Simulation summary

| formula | space group | system | method | result |
|---|---|---|---|---|
| SrAuIn2Ge | No. 107 | - | HSE | electronic density of states near the Fermi level (within about 0.2 eV) 0.216 states/eV per atom |
| Sr2Au2NiO2Se2 | No. 139 | on the lattice of Sr2Ag2NiO2Se2 | AM05 | electronic density of states near the Fermi level (within about 0.2 eV) 0.594 states/eV per atom; spin polarization around the Fermi energy -44.61 %; maximum atom-resolved spin moment 0.311 Bohr magnetons |
| GeSn6C | P3m1 | +2.4% biaxial strain in the (0001) plane, other dimensions held | GGA-PBEsol | electronic density of states near the Fermi level (within about 0.2 eV) 0.356 states/eV per atom; strain energy 10.77 meV per atom; mean in-plane stress (negative in compression) 2.371 GPa |
| RhNi2Ag3 | P4/mmm | on the lattice of RhNi2Zn3 | LDA | electronic density of states near the Fermi level (within about 0.2 eV) 1.352 states/eV per atom; spin polarization around the Fermi energy -17.76 %; maximum atom-resolved spin moment 0.291 Bohr magnetons |